First-principles data

Compound, Case, Functional, Result
clean (101̄0) facet of GaN, "ordered monolayer of the carboxylic acid C12H24O3 (R-COOH → RCOO* + H*, R = 11-hydroxyundecyl, H* on a surface anion), molecules packed at 3.04 per nm², 1 to a cell", rev-vdW-DF2, no. of gauche bonds in tails 0 per cell; mean number of adsorbate–substrate bonds 2 per molecule; mean molecule–substrate oxygen–gallium bond distance 2.00 Å
hydroxyl-terminated α-Al₂O₃(11̄02) (4.1 terminal + 4.1 bridging OH per nm²), "ordered monolayer of the aminosilane C22H49NSi (O-H* + R-SiMe2(NMe2) → O-SiMe2R* + HNMe2, R = octadecyl), molecules packed at 2.05 per nm², 1 to a cell", rev-vdW-DF2, no. of gauche bonds in tails 0 per cell; mean number of adsorbate–substrate bonds 1 per molecule; adsorbate–substrate bond distance r(Si–O) 1.66 Å